Simulation summary

## FePt4Pd4 (I4/mmm, #139)
EAM (force field) results
single-crystal elastic constant C44: 92.96 GPa
Poisson's ratio from the Hill-averaged bulk and shear moduli: 0.376
longitudinal acoustic velocity (polycrystalline average): 4.635 km s⁻¹
polycrystalline transverse sound velocity: 2.064 km s⁻¹
Θ_D (elastic): 285.1 K

## Mn2V3AlS8 (R-3m, #166)
PET-OMat-S (machine-learned potential) results
single-crystal elastic constant C44: 25.36 GPa
Poisson's ratio from the Hill-averaged bulk and shear moduli: 0.392
longitudinal acoustic velocity (polycrystalline average): 5.384 km s⁻¹
polycrystalline transverse sound velocity: 2.273 km s⁻¹
Θ_D (elastic): 288.8 K

## RbLiSnF6 (P312)
PET-MAD-S 1.6 (machine-learned potential) results
single-crystal elastic constant C44: 15.43 GPa
Poisson's ratio from the Hill-averaged bulk and shear moduli: 0.296
longitudinal acoustic velocity (polycrystalline average): 3.615 km s⁻¹
polycrystalline transverse sound velocity: 1.946 km s⁻¹
Θ_D (elastic): 252.5 K

## ScRuIn5 (P4/mmm, #123)
PET-OMat-S (machine-learned potential) results
single-crystal elastic constant C44: 31.88 GPa
Poisson's ratio from the Hill-averaged bulk and shear moduli: 0.320
longitudinal acoustic velocity (polycrystalline average): 3.874 km s⁻¹
polycrystalline transverse sound velocity: 1.995 km s⁻¹
Θ_D (elastic): 235.9 K

## V4AuAlB2 (P-6m2, #187)
MACE-MPA-0 (machine-learned potential) results
single-crystal elastic constant C44: 69.23 GPa
Poisson's ratio from the Hill-averaged bulk and shear moduli: 0.315
longitudinal acoustic velocity (polycrystalline average): 5.199 km s⁻¹
polycrystalline transverse sound velocity: 2.703 km s⁻¹
Θ_D (elastic): 384.0 K

## LaCrSi (P4/nmm)
MACE-MPA-0 (machine-learned potential) results
single-crystal elastic constant C44: 5.98 GPa
Poisson's ratio from the Hill-averaged bulk and shear moduli: 0.363

## Mo3Ru3Ga2 (R3m)
PET-MAD-S 1.6 (machine-learned potential) results
single-crystal elastic constant C44: 96.22 GPa
Poisson's ratio from the Hill-averaged bulk and shear moduli: 0.319
longitudinal acoustic velocity (polycrystalline average): 6.011 km s⁻¹
polycrystalline transverse sound velocity: 3.097 km s⁻¹
Θ_D (elastic): 423.7 K

## MnCo2Al4 (R-3m, #166)
PET-OMat-S (machine-learned potential) results
single-crystal elastic constant C44: 69.95 GPa
Poisson's ratio from the Hill-averaged bulk and shear moduli: 0.260
longitudinal acoustic velocity (polycrystalline average): 7.037 km s⁻¹
polycrystalline transverse sound velocity: 4.010 km s⁻¹
Θ_D (elastic): 557.9 K

## Ti5Pt3 (P4/mmm)
MACE-MPA-0 (machine-learned potential) results
remark: doubtful: it relaxed to a cell whose proportions differ from the given one's by over 8%
single-crystal elastic constant C44: 81.81 GPa
Poisson's ratio from the Hill-averaged bulk and shear moduli: 0.368
longitudinal acoustic velocity (polycrystalline average): 4.906 km s⁻¹
polycrystalline transverse sound velocity: 2.245 km s⁻¹
Θ_D (elastic): 298.9 K

## CsRhS2 (R3m, #160)
PET-OMAD-S (machine-learned potential) results
single-crystal elastic constant C44: 30.05 GPa
Poisson's ratio from the Hill-averaged bulk and shear moduli: 0.282
longitudinal acoustic velocity (polycrystalline average): 4.474 km s⁻¹
polycrystalline transverse sound velocity: 2.464 km s⁻¹
Θ_D (elastic): 293.7 K

## Ag2Cu7 (P-31m)
SevenNet-l3i5 (machine-learned potential) results
single-crystal elastic constant C44: 29.36 GPa
Poisson's ratio from the Hill-averaged bulk and shear moduli: 0.388
longitudinal acoustic velocity (polycrystalline average): 4.383 km s⁻¹
polycrystalline transverse sound velocity: 1.875 km s⁻¹
Θ_D (elastic): 265.9 K

## Sr5PbS6 (P-31m)
PET-MAD-S 1.6 (machine-learned potential) results
single-crystal elastic constant C44: 33.22 GPa
Poisson's ratio from the Hill-averaged bulk and shear moduli: 0.250
longitudinal acoustic velocity (polycrystalline average): 4.699 km s⁻¹
polycrystalline transverse sound velocity: 2.714 km s⁻¹
Θ_D (elastic): 296.6 K